We ran HSE12s on Ti4SnN2O in P-6m2 and found that its mean density of states in a window of roughly ±0.2 eV centred on E_F is 0.441 states/eV per atom.
We ran PBEsol on AlAsTe2 in R3m (on the lattice of TlAsTe2) and found that its mean density of states in a window of roughly ±0.2 eV centred on E_F is 0.205 states/eV per atom and its mean Fermi speed is 4.874 10⁵ m/s.